Q: What does PBEsol+U give for rhombohedral Cd5MgTe7Zn (space group #160)?
A: The theoretical smallest direct gap is 0.718 eV.